First-principles data

At the LDA on r²SCAN+rVV10 geometries level, a hydrogen ion (H⁺, N–H bonded) at a wurtzite GaN 180° DW (wall plane (10-10)) (zigzag IDB*, defect charge +1 e, 1 defect/99 Å² of domain wall) (remark: not checked against measurements; uncorrected for its images' field, which can attract the wall) shows a domain-wall binding energy of the defect (positive = bound) of 0.585 eV and a magnitude of the defect energy difference between the two domains of 0.000 eV.
At the r²SCAN+rVV10 level, an Y_Al + O_N complex at the (11-20)-plane 180° domain wall in wurtzite AlN (IDB in the armchair configuration, complex in the +1 charge state occupying (0.333, 0.667, 0) and (-0.333, 0.333, 0) of the nonpolar parent structure, one every 107 Å² of wall) (remark: not checked against measurements; uncorrected for its images' field, which can attract the wall) shows a domain-wall binding energy of the defect (positive = bound) of 0.115 eV and a magnitude of the defect energy difference between the two domains of 0.000 eV.
At the r²SCAN on r²SCAN+rVV10 geometries level, a vacancy of O at the 180° domain wall on (010) in polar orthorhombic (Pca21) Hf0.5Zr0.5O2 (with the tetragonal pattern reversed and the polar layers in register, which is locally Pbca, cations ordered in planes that alternate along c, at +1% biaxial strain across the polar axis, charge +2, defect at (0.25, 0.25, 0.25) of the non-polar parent's cell, 4-fold O site, one defect per 53 Å² of wall) (remark: not checked against measurements; uncorrected for its images' field, which can attract the wall) shows a domain-wall binding energy of the defect (positive = bound) of 0.003 eV and a magnitude of the defect energy difference between the two domains of 0.078 eV.
According to HSE06 on r²SCAN+rVV10 geometries, wurtzite AlN with Si replacing Al at the 180° domain wall on (21-30) (IDB* wall with one kink per 2.5 unit cells, moving by kink propagation, q = +1, wall area per defect 123 Å²) (remark: not checked against measurements; uncorrected for its images' field, which can attract the wall) has a domain-wall binding energy of the defect (positive = bound) of 0.099 eV and a magnitude of the defect energy difference between the two domains of 0.000 eV.
At the LDA on r²SCAN+rVV10 geometries level, Zr substituting for Hf at the 180° domain wall on (010) in ferroelectric orthorhombic (Pca2_1) HfO2 (with the tetragonal pattern reversed and the polar layers in register, which is locally Pbca, at -2% biaxial strain across the polar axis, charge 0, defect at (0, 0, 0) of the non-polar parent's cell, one defect per 52 Å² of wall) (remark: not checked against measurements) shows a domain-wall binding energy of the defect (positive = bound) of 0.001 eV and a magnitude of the defect energy difference between the two domains of 0.000 eV.
At the r²SCAN on r²SCAN+rVV10 geometries level, a 180° domain wall on (21-30) in wurtzite-type GaN containing a N vacancy (IDB* wall with one kink per 2.5 unit cells, moving by kink propagation, q = +3, wall area per defect 87 Å²) (remark: not checked against measurements; one structure has almost no gap; uncorrected for its images' field, which can attract the wall) shows a domain-wall binding energy of the defect (positive = bound) of 0.441 eV and a magnitude of the defect energy difference between the two domains of 0.000 eV.
According to PBEsol on r²SCAN+rVV10 geometries, wurtzite AlN with Y replacing Al at the 180° domain wall on (10-10) (zigzag IDB* model, biaxial basal strain Δa/a = -2%, one defect (q = 0) in each 92 Å² of wall) (remark: not checked against measurements) has a domain-wall binding energy of the defect (positive = bound) of 0.038 eV and a magnitude of the defect energy difference between the two domains of 0.000 eV.
According to LDA on r²SCAN+rVV10 geometries, Y in place of Zr paired with a vacancy of O at the 180° domain wall on (010) in polar orthorhombic (Pca21) ZrO2 (with the tetragonal pattern kept and the polar layers in register, charge +1, defect at (0, 0, 0) and (-0.25, -0.25, -0.25) of the non-polar parent's cell, 3-fold O site, one defect per 54 Å² of wall) (remark: not checked against measurements; the defect's form is only metastable; the wall slides freely from some places; uncorrected for its images' field, which can attract the wall) has a domain-wall binding energy of the defect (positive = bound) of 1.255 eV.
According to r²SCAN on r²SCAN+rVV10 geometries, the Y_Hf defect at the head-to-tail 90° (011) domain wall in Pca21 Hf0.5Zr0.5O2 (a twin that exchanges b and c, by the operation (a,c,b), cations ordered in planes that alternate along a, charge -1, defect at (0, 0, 0) of the non-polar parent's cell, one defect per 75 Å² of wall) (remark: not checked against measurements; the periodic cell distorts the wall's potential step; a deeper place may be missing; uncorrected for its images' field, which can attract the wall) has a domain-wall binding energy of the defect (positive = bound) of 0.060 eV.
According to HSE06 on r²SCAN+rVV10 geometries, an O vacancy at the 180° domain boundary on the (010) plane in polar Pca2₁ HfO2 (same tetragonal distortion in both domains, no polar-layer offset, q = +2, defect at nonpolar parent coordinates (0.25, 0.75, 0.25), 3-coordinate O site, 106 Å² of DW per defect) (remark: not checked against measurements; a lower form on the path isn't counted; uncorrected for its images' field, which can attract the wall) has a domain-wall binding energy of the defect (positive = bound) of 0.338 eV.
At the LDA on r²SCAN+rVV10 geometries level, wurtzite AlN with Sc replacing Al at the 180° domain wall on (11-20) (defect in the 0 charge state, armchair inversion domain wall, 1 defect/107 Å² of wall) (remark: not checked against measurements) shows a domain-wall binding energy of the defect (positive = bound) of 0.070 eV and a magnitude of the defect energy difference between the two domains of 0.000 eV.
According to r²SCAN on r²SCAN+rVV10 geometries, Al substituting for Zr at the 180° domain wall on (010) in ferroelectric orthorhombic (Pca2_1) ZrO2 (locally Pbca wall with tetragonal-mode reversal but no polar-layer shift, one q = -1 defect per 54 Å² of wall, located at (0, 0, 0) in the non-polar parent cell) (remark: not checked against measurements; uncorrected for its images' field, which can attract the wall) has a domain-wall binding energy of the defect (positive = bound) of 0.001 eV and a magnitude of the defect energy difference between the two domains of 0.025 eV.
According to HSE06 on r²SCAN+rVV10 geometries, wurtzite ZnO with Mg replacing Zn at the 180° domain wall on (21-30) (IDB* wall with one kink per 2.5 unit cells, moving by kink propagation, q = 0, wall area per defect 89 Å²) (remark: not checked against measurements) has a domain-wall binding energy of the defect (positive = bound) of 0.014 eV and a magnitude of the defect energy difference between the two domains of 0.000 eV.
At the LDA on r²SCAN+rVV10 geometries level, a 180° domain wall on (11-20) in wurtzite-type ZnO containing an O vacancy (defect in the +2 charge state, armchair inversion domain wall, 1 defect/116 Å² of wall) (remark: not checked against measurements; uncorrected for its images' field, which can attract the wall) shows a domain-wall binding energy of the defect (positive = bound) of 0.192 eV and a magnitude of the defect energy difference between the two domains of 0.000 eV.
At the r²SCAN+rVV10 level, an Y_Hf–V_O pair at the 180° domain wall lying in the (100) plane of the polar o-phase (Pca2₁) of HfO2 (with the tetragonal pattern reversed and the polar layers in register, charge +1, defect at (0, 0, 0) and (-0.25, -0.25, 0.25) of the non-polar parent's cell, 3-fold O site, one defect per 51 Å² of wall) (remark: not checked against measurements; the wall slides freely from some places; the wall is held partway through a step, so it depends on the defects' spacing; uncorrected for its images' field, which can attract the wall) shows a domain-wall binding energy of the defect (positive = bound) of 1.137 eV.
At the r²SCAN on r²SCAN+rVV10 geometries level, a vacancy of Pb paired with a vacancy of O at the head-to-tail 90° domain wall on (101) in tetragonal PbTiO3 (charge 0, defect at (0, 0, 0) and (-0.5, -0.5, 0) of the non-polar parent's cell, one defect per 89 Å² of wall) (remark: not checked against measurements) shows a domain-wall binding energy of the defect (positive = bound) of 0.297 eV and a magnitude of the defect energy difference between the two domains of 0.381 eV.
According to PBEsol on r²SCAN+rVV10 geometries, a proton bound to O at the 180° domain wall on (11-20) in R3c LiNbO3 (Y-type wall, q = +1, defect at (0.875, 0.25, 0.625) in the rhombohedral cell of the paraelectric parent, 82 Å² of wall per defect) (remark: not checked against measurements; uncorrected for its images' field, which can attract the wall) has a domain-wall binding energy of the defect (positive = bound) of 0.036 eV and a magnitude of the defect energy difference between the two domains of 0.002 eV.
According to r²SCAN on r²SCAN+rVV10 geometries, Nb in place of Ta at the 180° domain wall on (11-20) in R3c LiTaO3 (the Y wall, charge 0, defect at (0, 0, 0) of the non-polar parent's rhombohedral cell, one defect per 81 Å² of wall) (remark: not checked against measurements) has a domain-wall binding energy of the defect (positive = bound) of -0.008 eV and a magnitude of the defect energy difference between the two domains of 0.000 eV.
At the HSE06 on r²SCAN+rVV10 geometries level, an Sc_Al + O_N complex at the (21-30)-plane 180° domain wall in wurtzite AlN (IDB*-type boundary kinked every 2½ cells, advancing by displacement of its kinks, defect in the +1 charge state occupying (0.333, 0.667, 0) and (-0.333, 0.333, 0) of the non-polar parent structure's cell, 82 Å² of wall per defect) (remark: not checked against measurements; uncorrected for its images' field, which can attract the wall) shows a domain-wall binding energy of the defect (positive = bound) of 0.187 eV and a magnitude of the defect energy difference between the two domains of 0.000 eV.
At the r²SCAN+rVV10 level, Sr in place of Hf at the 180° domain wall on (010) in polar orthorhombic (Pca21) HfO2 (with the tetragonal pattern reversed and the polar layers in register, which is locally Pbca, charge -2, defect at (0, 0, 0) of the non-polar parent's cell, one defect per 53 Å² of wall) (remark: not checked against measurements; uncorrected for its images' field, which can attract the wall) shows a domain-wall binding energy of the defect (positive = bound) of 0.105 eV and a magnitude of the defect energy difference between the two domains of 0.000 eV.
According to LDA on r²SCAN+rVV10 geometries, substitutional Bi_Pb at the 180° domain boundary on (100) in tetragonal PbTiO3 (biaxially clamped to SrTiO3 along a and b, defect charge state +1, located at (0, 0, 0) of the paraelectric parent cell, periodic wall area 65 Å² per defect) (remark: not checked against measurements; uncorrected for its images' field, which can attract the wall) has a domain-wall binding energy of the defect (positive = bound) of 0.014 eV and a magnitude of the defect energy difference between the two domains of 0.002 eV.
At the LDA on r²SCAN+rVV10 geometries level, wurtzite AlN with B replacing Al at the 180° domain wall on (21-30) (+2% biaxial basal-plane strain, IDB* whose step shifts kinks spaced 2½ cells apart, defect in charge state 0, 82 Å² of boundary per defect) (remark: not checked against measurements) shows a domain-wall binding energy of the defect (positive = bound) of 0.120 eV and a magnitude of the defect energy difference between the two domains of 0.001 eV.
According to r²SCAN+rVV10, substitutional Sn_Ti at the 180° domain boundary on (100) in tetragonal BaTiO3 (biaxially clamped to SrTiO3 along a and b, defect charge state 0, located at (0.5, 0.5, 0.5) of the paraelectric parent cell, periodic wall area 65 Å² per defect) (remark: not checked against measurements; the defect partly reverses its neighbours) has a domain-wall binding energy of the defect (positive = bound) of 0.033 eV and a magnitude of the defect energy difference between the two domains of 0.000 eV.
At the HSE06 on r²SCAN+rVV10 geometries level, N substituting for O at the 180° domain wall on (010) in ferroelectric orthorhombic (Pca2_1) HfO2 (-1 charge state, 3-coordinated O site, defect position (0.25, 0.75, 0.25) in the nonpolar parent cell, 1 defect/53 Å² of wall, tetragonal mode changing sign across the wall with polar layers in register, local Pbca structure) (remark: not checked against measurements; uncorrected for its images' field, which can attract the wall) shows a domain-wall binding energy of the defect (positive = bound) of 0.061 eV and a magnitude of the defect energy difference between the two domains of 0.000 eV.
According to HSE06 on r²SCAN+rVV10 geometries, H substituting for O at the 180° domain wall on (100) in ferroelectric orthorhombic (Pca2_1) HfO2 (with the tetragonal pattern reversed and the polar layers in register, charge +1, defect at (0.25, 0.75, 0.25) of the non-polar parent's cell, 3-fold O site, one defect per 51 Å² of wall) (remark: not checked against measurements; the wall slides freely from some places; uncorrected for its images' field, which can attract the wall) has a domain-wall binding energy of the defect (positive = bound) of 0.450 eV.
At the HSE06 on r²SCAN+rVV10 geometries level, wurtzite GaN with Nb replacing Ga at the 180° domain wall on (10-10) (zigzag IDB*, defect charge +2 e, 1 defect/99 Å² of domain wall) (remark: not checked against measurements; uncorrected for its images' field, which can attract the wall) shows a domain-wall binding energy of the defect (positive = bound) of 0.202 eV and a magnitude of the defect energy difference between the two domains of 0.000 eV.
According to LDA on r²SCAN+rVV10 geometries, Si substituting for Hf at the 180° domain wall on (110) in ferroelectric orthorhombic (Pca2_1) Hf0.5Zr0.5O2 (with the tetragonal pattern reversed and the polar layers in register, cations ordered in planes that alternate along c, charge 0, defect at (0, 0, 0) of the non-polar parent's cell, one defect per 74 Å² of wall) (remark: not checked against measurements; the wall is held partway through a step, so it depends on the defects' spacing) has a domain-wall binding energy of the defect (positive = bound) of 0.359 eV.
According to r²SCAN on r²SCAN+rVV10 geometries, substitutional V on the Nb site at the 180° (11-20) domain wall of LiNbO3 (R3c) (Y-type wall, q = 0, defect at (0, 0, 0) in the rhombohedral cell of the paraelectric parent, 82 Å² of wall per defect) (remark: not checked against measurements) has a domain-wall binding energy of the defect (positive = bound) of -0.019 eV and a magnitude of the defect energy difference between the two domains of 0.001 eV.
According to r²SCAN on r²SCAN+rVV10 geometries, F_O at the 90° head-to-tail (101) DW in tetragonal PbTiO3 (defect charge +1, position (0.5, 0, 0.5) in the cell of the nonpolar reference structure, wall area per defect 89 Å²) (remark: not checked against measurements; the periodic cell distorts the wall's potential step; uncorrected for its images' field, which can attract the wall) has a domain-wall binding energy of the defect (positive = bound) of 0.076 eV and a magnitude of the defect energy difference between the two domains of 0.001 eV.
According to PBEsol on r²SCAN+rVV10 geometries, wurtzite GaN with Zr replacing Ga at the 180° domain wall on (21-30) (IDB* wall with one kink per 2.5 unit cells, moving by kink propagation, q = +1, wall area per defect 87 Å²) (remark: not checked against measurements; uncorrected for its images' field, which can attract the wall) has a domain-wall binding energy of the defect (positive = bound) of 0.151 eV and a magnitude of the defect energy difference between the two domains of 0.000 eV.
At the HSE06 on r²SCAN+rVV10 geometries level, Ge in place of Al at the 180° domain wall on (10-10) in wurtzite AlN (the zigzag inversion boundary IDB*, charge +1, one defect per 185 Å² of wall) (remark: not checked against measurements; uncorrected for its images' field, which can attract the wall) shows a domain-wall binding energy of the defect (positive = bound) of 0.020 eV and a magnitude of the defect energy difference between the two domains of 0.000 eV.
At the HSE06 on r²SCAN+rVV10 geometries level, an Sc_Ga + O_N complex at the (21-30)-plane 180° domain wall in wurtzite GaN (IDB*-type boundary kinked every 2½ cells, advancing by displacement of its kinks, defect in the +1 charge state occupying (0.333, 0.667, 0) and (0.333, 0.667, -0.5) of the non-polar parent structure's cell, 87 Å² of wall per defect) (remark: not checked against measurements; uncorrected for its images' field, which can attract the wall) shows a domain-wall binding energy of the defect (positive = bound) of 0.096 eV and a magnitude of the defect energy difference between the two domains of 0.298 eV.